DFT results

Q: What does DFT-HSE06 give for BeO4Rh2 in Pnma?
A: The theoretical least direct gap is 3.00 eV, the density is 6.68 g/cm³ and the energy above competing phases is 70 meV/atom.